Simulation summary

At the HSE12s level, a film, in (001) orientation, of Cd1 F6 Hf1 (roughly 8 Å in thickness, outermost F sites occupied by Cl) shows a calculated band gap of 5.53 eV. According to r²SCAN, Ga1 O3 Si1 [No. 162] has a hole mass (harmonic mean over directions) of 0.604 m_e. According to PET-OMat-S (machine-learned potential), Pt replacing In in delafossite CuInO<sub>2</sub> [No. 166] (1 out of 7) has a substitution energy of 3.48 eV. At the PBEsol+DMFT level, the (100) surface of SrCo2GeP [I4mm] (3.8 Å film) shows a largest lasting moment of a d shell in the paramagnet of 0.320 μB, a largest instantaneous moment of a d shell of 1.419 μB and a mass enhancement of the quasiparticles of 1.461. According to HSE, the (11-20) surface plane of C2 Ga2 Mo3 V1 [No. 156] (7.5 Å thick) has a work function of 3.88 eV. According to HISS, the (11-20) surface of InGa2AlP4 [P3m1] (7.8 Å film) has an ionization energy of 6.31 eV. According to r²SCAN, W substituting for Ta in Zr3TaSi2 [Fmm2] (1 in 6) has a density of states within about 0.4 eV of the Fermi level of 0.443 states/eV per atom. According to TASK, CuSnO3 [R-3] has a density of states within about 0.4 eV of the Fermi level of 0.468 states/eV per atom, a spin polarisation near the Fermi level of -99.92 % and a largest spin moment on one atom of 0.666 μB. At the r2SCAN+SOC level, P substituting for C (site 1 of 3) in SnSi5C3Ge3 [Pmm2] (1 in 12) (remark: doubtful: it includes the strain energy of another functional's geometry) shows a substitution energy of -0.73 eV. At the PBEsol+SOC level, Co3 Fe1 Pt1 [No. 11] shows a density of states within about 0.2 eV of the Fermi level of 0.981 states/eV per atom, a largest spin moment on one atom of 2.721 μB and a largest orbital moment on one atom, in size of 0.080 μB. According to GGA-PBEsol, La1 O6 Sn1 Ti1 [No. 82] has a formation energy of -2.42 eV per atom. At the GGA-PBEsol level, Cd1 Pb2 Se2 Te1 [No. 164] shows a formation energy of -0.43 eV per atom. According to TM, the (10-10) surface plane of Ag2 Al1 Y3 [No. 164] (8.7 Å thick) has a work function of 3.08 eV. According to HSE, Al1 Ga1 In2 Se6 [No. 15] has a lattice constant a of 12.12 Å, a lattice constant b of 16.51 Å, a lattice constant c of 6.253 Å, a density of 4.946 g/cm³, a mean distance to the nearest neighbour of 2.513 Å and a β of the conventional cell of 120.8 °. At the r²SCAN level, a film, in (11-20) orientation, of Co2 Ni7 (thickness ≈ 8 Å, indexed as {211} in the underlying cubic cell, Fe substituted for the outermost Ni) shows a density of states within about 0.2 eV of the Fermi level of 0.885 states/eV per atom, a spin polarisation near the Fermi level of -70.53 % and a largest spin moment on one atom of 3.164 μB. At the DFT-LDA level, Al1 Y2 Zn1 [No. 38] shows a density of states within about 0.4 eV of the Fermi level of 1.049 states/eV per atom.